Simulation summary

Si diffusion along the Σ17 (530)[001] symmetric tilt grain boundary in bcc W / r2SCAN (remark: this method missed its lab check; may depend on the cell's width) / migration energy of the Si–vacancy pair on W sites along [001]: 1.97 eV